Computed values

Within PBE, α-CdSO₄ (+2% biaxial strain in the (100) plane) is found to have a m$_e$* of 0.44 m₀. NiTlCs$_2$F$_6$ (Fm$\bar{3}$m, #225) was studied in HSE06, where its net magnetization equals 0.10 μ_B/atom.